Computed values

formula  system  functional  remark  trap energy ET − EV for the +1/0 transition, with respect to the a-Al2O3 valence band [eV]  CTL (+1/0) depth below the a-Al2O3 CBM [eV]  trap energy ET − EV for the +1/0 transition, with respect to the a-SiO2 valence band [eV]  CTL (+1/0) depth below the a-SiO2 CBM [eV]
oxygen interstitial near the heterointerface of an amorphous Al2O3 film on amorphous SiO2  distance to interface 1 = 4.7 Å, in a-Al2O3, local coordination 2 Al + 1 O at q = +1, 3 Al at q = -2  hybrid DFT (HSE06)  one site in one model; the glass itself may hold the carrier; includes a wider rearrangement of the stack; its depth differs with its charge; this method missed its lab check  0.04  5.39  0.56  6.91